Calculations on a MgV2O6(010) slab in C2/m, #12 (thickness t = 5.2 Å) with PBE+U yield an ionization potential (IP) of 7.4 eV. Calculations on an ultrathin sheet of In2SeS in R3m, #160 (1 monolayer) with DFT-LDA (remark: doubtful) yield an ionization potential (IP) of 6.3 eV. With r2SCAN+rVV10, we obtain for the (11-20) surface of wurtzite MgTe in P63mc (6.8 Å film) an ionization potential (IP) of 6.1 eV. Calculations on a CsCl-type CsH(110) slab in Pm-3m, #221 (thickness t = 10.9 Å) with HSE06 hybrid DFT yield an ionization potential (IP) of 3.5 eV.